Simulation summary

crystal	space group	functional	mean Co-site bond distance (CN = 9) [Å]
Hf4Pt3Co	Pm	r2SCAN meta-GGA	2.754